{"formula": "SrCa₇Mn₆Ti₂O₂₃", "sg": "P1", "xc": "r²SCAN+U", "atomic volume [Å^3/atom]": 11.1}